With LAK on r2SCAN geometries, we obtain for an O atom (neighbours In at 2.10 Å (which has 5 O), In at 2.13 Å (5 O), In at 2.20 Å (5 O); 2.62 Å from the defect) at an O vacancy holding one H (charge +1; as H on metal; the missing O was bonded to 4 In; nearest metals In at 2.1 Å, In at 2.2 Å, In at 2.4 Å, In at 2.8 Å and Zn at 3.7 Å) in a-InZnO (In:Zn = 2:1) (remark: such values missed their lab check; a learned potential made the glass; the structure isn't a minimum in HSE06) a ¹⁷O quadrupolar coupling constant C_Q of 4.08 MHz and an EFG tensor asymmetry of 0.45.